Calculated properties

We ran B1WC on Al4SeS3Te2 (Cm) and found that its atomic volume is 25.4 Å³/atom. We ran DFT-PBEsol on MoGeSi (P4/nmm) and found that its atomic volume is 14.8 Å³/atom. We ran DFT-PBEsol on Ta2W5 (C2/m) and found that its atomic volume is 16.1 Å³/atom. We ran PET-OMAD-S (machine-learned potential) on Y2Pt2Ga (P4/mbm) and found that its atomic volume is 20.5 Å³/atom.